Simulation summary

HSE06 predicts that triclinic Ca10InNb5O24 (space group P1, triclinic) has a calculated band gap with SOC of 4.50 eV.

HSE06 gives rhombohedral ScTaC2 (space group R-3m, rhombohedral) a calculated band gap with SOC of 0.00 eV.

r2SCAN gives rhombohedral Ba3Pt2O9 (space group R-3c, rhombohedral) a calculated band gap with SOC of 0.00 eV.

HSE06 gives monoclinic Ca3InP (space group C2/m, monoclinic) a calculated band gap with SOC of 0.00 eV.